Calculated properties

formula & space group & case & method & remark & result \\
\hline
KTaO$_3$(100)/Cu$_2$ZnSnS$_4$(100) heterostructure & - & - & r²SCAN+rVV10 with HSE06 band edges & - & E$_v$(KTaO$_3$) - E$_v$(Cu$_2$ZnSnS$_4$) -2.56 eV; E$_c$(KTaO$_3$) - E$_c$(Cu$_2$ZnSnS$_4$) -0.462 eV \\
NdPdBi(100) grown on PbSe(100) & - & - & r²SCAN+rVV10 & - & separation work 0.851 J m⁻²; shortest nearest-neighbor distance across the interface 2.58 Å; interfacial dipole 0.203 eV \\
film of RuO$_2$ on AlAs(110) & - & - & r²SCAN with HSE06 band edges & this method failed a lab check: a barrier's change between two contacts on one III–V crystal; this method failed a lab check: a barrier's change between two nitrides or other such compounds on Si or Ge & Schottky barrier height for electrons 0.905 eV; Schottky barrier height for holes 1.09 eV \\
FeCu$_3$S$_4$ & I$\bar{4}$2m, No. 121 & (101) slab & r²SCAN & - & γ$_{surf}$ 0.63 J m⁻² \\